r2SCAN with HSE06 band edges run on Ti3Si on an amorphous HfSiO4 substrate (remark: a learned potential made the glass; doubtful) finished: p-type Schottky barrier = 4.782 eV